Calculated properties

We ran r²SCAN+rVV10 on the reaction Co(CH3COO)2* → Co(CH3COO)2(g) at the added Co atom (originally bonded to 3 Co) on Co(0001) with an adatom (periodic surface cell, 1.31 nm² in area) (remark: not checked against measurements; another spin state is close in energy) and found that its desorption energy of the etching product is 3.81 eV.
We ran r²SCAN+rVV10 on a free-standing (101) film of 12 cation layers cut from polar orthorhombic (Pca21) ZrO2 (polar axis c, bare, faces named by its polarization as cut) (remark: not checked against measurements; the film left that phase as it relaxed, and what it became depends on the search) and found that its CN_eff (cation layer 7 from the polarization's positive face) is 6.6, its CN_eff (cation layer 8 from the polarization's positive face) is 6.6, its CN_eff (cation layer 9 from the polarization's positive face) is 6.4, its CN_eff (cation layer 10 from the polarization's positive face) is 6.4, its CN_eff (cation layer 11 from the polarization's positive face) is 5.9 and its CN_eff (cation layer 12 from the polarization's positive face) is 5.2.
We ran HSE06 on r²SCAN geometries on InAs (F-43m) with Si on 3.7% of the In sites (6.6×10²⁰ cm⁻³) (periodic array of neutral dopants, at the undoped r2SCAN+rVV10 lattice, no spin-orbit coupling) (remark: not checked against measurements) and found that its ΔE<sub>C</sub> on doping, lowest sublevel of the split edge is -0.216 eV, its spectral weight carried by the lowest level arising from the conduction-band-edge splitting is 90 %, its shift with doping of the next-to-lowest level of the split conduction band minimum (CBM) is 0.859 eV and its spectral weight (split conduction band edge, 2nd-lowest level) is 8 %.
When one He atom in AlN with an amorphous structure (lowest-energy site in one cell, centered 2.1 Å from the nearest atom of the pristine glass, shortest contact He–Al 2.53 Å) is calculated with PBE0-D3(BJ) on r²SCAN+rVV10 geometries (remark: not checked against measurements; a learned potential made the glass; bonds of the glass change), the insertion energy (from the gas phase, negative when bound) is 0.34 eV.
We ran PBEsol ΔSCF on r²SCAN geometries on C<sub>Si</sub>–C<sub>N</sub> in beta-silicon nitride [P6<sub>3</sub>/m, No. 176] (charge +1, on the N site with 3 Si at 1.73 Å, atom: Si with 3 N at 1.72 to 1.74 Å and 1 C at 1.93 Å, 1.9 Å from the defect) (remark: such values missed their lab check; the frozen core may make Si's shifts 10 to 20% too large) and found that its E<sub>B</sub>(Si 2p) − E<sub>B</sub>(Si 2p, perfect crystal) is 0.29 eV.
When the gas-phase reaction SiMe3Br → SiMe3 + Br is calculated with PBE0-D3(BJ), the bond strength as the dissociation enthalpy at T = 298 K is 411.5 kJ/mol and the reaction entropy at 298 K and 1 bar is 138 J/(mol K).
When the elementary step CH<sub>3</sub>CH<sub>2</sub>CH<sub>3</sub>* + * → CH<sub>3</sub>CH<sub>2</sub>CH<sub>2</sub>* + H* on Ru(0001) is calculated with harmonic transition-state theory on RPBE//rev-vdW-DF2 (remark: the reactant is unbound in this method, so this means little), the decadic logarithm of the forward rate coefficient in s⁻¹ at 200 °C is 3.5, the decadic logarithm of the forward rate coefficient in s⁻¹ at 300 °C is 5.0 and the decadic logarithm of the forward rate coefficient in s⁻¹ at 400 °C is 6.1.
We ran r²SCAN with a full core hole on an O atom (neighbours Ga at 1.87 Å (which has 4 O), Ga at 1.88 Å (4 O), Zn at 2.16 Å (5 O); 1.51 Å from the defect) at an O vacancy (charge +2; the missing O was bonded to 2 In, 1 Ga and 1 Zn; nearest metals Zn at 1.9 Å, Ga at 2.0 Å, In at 2.4 Å, In at 2.6 Å and Ga at 3.3 Å) in amorphous In-Ga-Zn oxide (In:Ga:Zn = 2:1:2) (1 eV broadening, energy scale calibrated to ZnO's measured peak) (remark: not checked against measurements; a learned potential made the glass) and found that its O K-edge σ<sub>abs</sub> at peak 1 of 3 is 1.30 Mb, its cross section at the 2nd of 3 maxima in the O K-edge NEXAFS is 0.56 Mb and its O K-edge XANES peak cross-section (peak 3 of 3) is 0.56 Mb.
When Ta at the Σ13 symmetric tilt grain boundary of bcc Mo with boundary plane (431) and tilt axis [-111] (1 solute atom per 1.01 nm²) is calculated with RPBE (remark: the same calculation in r2SCAN missed its lab check), the solute binding energy at the most stable site relative to a substitutional site in bulk Mo, negative if bound is -0.20 eV.
When the transition state of the gas-phase abstraction Cu(iPr-amd) + CH3 → Cu(CH3CH(CH2)NC(CH3)NCH(CH3)CH3) + CH4 (doublet path; iPr-amd: N,N'-diisopropylacetamidinate) is calculated with ωB97X-D3(BJ), the spin density summed over the first reactant's atoms is 0.66.
When a Zn atom (bonded to 5 O; 2.57 Å from the defect) at interstitial H (charge -1; as a hydroxyl; nearest metals Zn at 2.5 Å, Zn at 2.5 Å, Zn at 2.6 Å, In at 2.7 Å and In at 2.7 Å) in amorphous In-Ga-Zn oxide (In:Ga:Zn = 2:1:3) is calculated with HSE06 on r²SCAN geometries (remark: such values missed their lab check; a learned potential made the glass; metals trap two of the electrons, and in HSE06 such forms are almost never as stable as charge +1; includes a lasting rearrangement of the glass), the nuclear quadrupole coupling constant C_Q of ⁶⁷Zn is -29.7 MHz.
We ran PBEsol + Boltzmann transport with a constant relaxation time on NiSbS [P213] (r2SCAN structure) (remark: the same calculation in r2SCAN missed its lab check on Hall coefficients for a constant mean free path; the mean Hall coefficient's sign depends on the scattering that is assumed; may not be converged) and found that its initial slope dρ_H/dB of the ordinary Hall resistivity at 295 K (negative if electron-like) is -8.27 ×10⁻¹⁰ m³/C.